formula, case, theory, "r(F-Zn) at the TS, bond formed [Å]", "r(W-O) at the TS, bond formed [Å]", "r(W-F) at the TS, bond broken [Å]", lower bound on the imaginary-mode wavenumber of the transition state [cm^-1]
clean w-ZnO(10-10), "ligand transfer O* + WOF4 → O-WOF3* + F*, which hands F to a top Zn atom (originally bonded to 3 O), A = 1.34 nm² per surface cell", r²SCAN+rVV10, 2.30, 1.84, 2.58, 111